Calculated properties

r²SCAN predicts that Zr<sub>3</sub>Zn<sub>3</sub>Ga in Imm2 has a maximum ρλ over the transport axes of 51.6 ×10⁻¹⁶ Ω m².